Computed values

Calculations on a Ga-for-Au substitution in rhombohedral Ca4AuAg2In (space group R-3m, #166) (1/4 substitution) with r²SCAN yield a density of states within about 0.4 eV of the Fermi level of 0.554 states/eV per atom.
Calculations on a neutral La-on-Ni antisite (next to 3 Ga, 1 La, 3 Ni and 3 Y) in LaYNi4Ga2 (space group P-6m2) (32-atom cell) with DFT-LDA yield a density of states within about 0.4 eV of the Fermi level of 0.696 states/eV per atom.
Calculations on neutral Fe on the Ni site (14-fold site) in monoclinic YFe4Ni8 (space group C2/m, #12) (26-atom supercell) with HISS yield a density of states within about 0.4 eV of the Fermi level of 0.158 states/eV per atom, a spin polarisation near the Fermi level of 45.20 %, a net spin moment of the cell of 39.98 μB and a largest spin moment on one atom of 3.431 μB.
Calculations on a neutral Ti-on-W antisite (next to 4 Ti and 4 W) in Ti3W5 (space group C2/m) (24-atom cell) with r²SCAN yield a density of states within about 0.4 eV of the Fermi level of 1.002 states/eV per atom.
Calculations on triclinic Ti4Ta3NbC8 (space group P-1, #2) with GGA-PBEsol yield a density of states within about 0.4 eV of the Fermi level of 0.300 states/eV per atom.
Calculations on tetragonal WFeCo2 (space group P4/mmm, #123) with r2SCAN+rVV10 yield a density of states within about 0.4 eV of the Fermi level of 0.750 states/eV per atom.
With GGA-PBEsol, we obtain for an As-for-N substitution (site 3 of 4) in rhombohedral Ga2Al3N4P (space group R3m, #160) (1/12 substitution) (remark: doubtful: it relaxed to a cell whose proportions differ from the given one's by over 8%) a density of states within about 0.4 eV of the Fermi level of 0.088 states/eV per atom.
With DFT-LDA, we obtain for a neutral C vacancy (site 1 of 5) in trigonal Nb2Si3C5 (space group P3m1, #156) (40-atom supercell) a density of states within about 0.4 eV of the Fermi level of 0.336 states/eV per atom.
Calculations on Au substituting for Pd in TaPd2 (space group Immm) (1 in 18) with HSE (remark: doubtful: the cells may differ in a second way, such as a distortion that only some of them made, so their differences needn't come from the stated change) yield a density of states within about 0.4 eV of the Fermi level of 0.455 states/eV per atom.
With GGA-PBEsol, we obtain for a Si-for-Ga substitution in hexagonal MgGa (space group P-6m2, #187) (1/18 substitution) (remark: doubtful) a density of states within about 0.4 eV of the Fermi level of 0.353 states/eV per atom.
With r²SCAN, we obtain for an Al-for-Au substitution in tetragonal TiAu4 (space group I4/m, #87) (with 25% aluminum) (remark: doubtful: the average over energy may be far from the value at the Fermi level itself, and can even change the other way) a density of states within about 0.4 eV of the Fermi level of 0.543 states/eV per atom.
With AM05, we obtain for neutral O at an interstitial site in monoclinic TiMo6Al (space group C2/m, #12) (24-atom supercell) a density of states within about 0.4 eV of the Fermi level of 0.648 states/eV per atom.
Calculations on cubic Pd13Te3 (space group Fd-3m, #227) with HISS yield a density of states within about 0.4 eV of the Fermi level of 0.373 states/eV per atom.
Calculations on orthorhombic Y7ScSi8 (space group Pmm2, #25) (pair arrangement: intermediate) with GGA-PBEsol yield a density of states within about 0.4 eV of the Fermi level of 0.544 states/eV per atom and an interaction energy of the pair (negative for attraction) of -0.039 eV.
With GGA-PBEsol, we obtain for neutral In on the Pd site in rhombohedral Sc4RhPd2In (space group R-3m, #166) (32-atom supercell) a density of states within about 0.4 eV of the Fermi level of 0.672 states/eV per atom.
With r2SCAN+SOC, we obtain for tetragonal Ti4Ru5Ga (space group P4/mmm, #123) a density of states within about 0.4 eV of the Fermi level of 0.274 states/eV per atom.
Calculations on a Zn-for-Au substitution in tetragonal CrPd9Au2 (space group P4/mmm, #123) (1/4 substitution) with GGA-PBEsol (remark: not the ground state) yield a density of states within about 0.4 eV of the Fermi level of 1.161 states/eV per atom, a spin polarisation near the Fermi level of 19.81 % and a largest spin moment on one atom of 2.728 μB.
With r²SCAN, we obtain for a neutral Hf self-interstitial in monoclinic HfSeTe (space group C2/m, #12) (36-atom supercell) a density of states within about 0.4 eV of the Fermi level of 0.313 states/eV per atom.
With r²SCAN, we obtain for an Al-for-As substitution (site 2 of 3) in tetragonal La2Co3CuAs4 (space group P-4m2, #115) (with 5% aluminum) a density of states within about 0.4 eV of the Fermi level of 0.432 states/eV per atom, a spin polarisation near the Fermi level of -5.74 %, a net spin moment of the cell of 6.733 μB and a largest spin moment on one atom of 1.675 μB.
Calculations on an In-for-Ga substitution (site 2 of 3) in orthorhombic Ca2Zn3Ga4Si (space group C222, #21) (1/12 substitution) with GGA-PBEsol yield a density of states within about 0.4 eV of the Fermi level of 0.253 states/eV per atom.
With r2SCAN+rVV10, we obtain for monoclinic NiAgCu6 (space group Pm, #6) a density of states within about 0.4 eV of the Fermi level of 0.421 states/eV per atom.
With r2SCAN+SOC, we obtain for Co3NiSi8 (space group P4/mmm) a density of states within about 0.4 eV of the Fermi level of 0.262 states/eV per atom.
With r²SCAN, we obtain for Sn2Ge3 (space group C2/m) a density of states within about 0.4 eV of the Fermi level of 0.079 states/eV per atom.
With r²SCAN, we obtain for tetragonal SrMg2In9 (space group P4/mmm, #123) a density of states within about 0.4 eV of the Fermi level of 0.419 states/eV per atom.